Computed values

According to PBE0-D3(BJ), gaseous IrBr (remark: spin-orbit coupling is treated only roughly) has a central-atom-to-ligand Ir-Br distance of 2.280 Å, an intrinsic atomic orbital partial charge on the central iridium of 0.24 e and an atoms-in-molecules (AIM) charge of the central Ir atom of 0.26 e.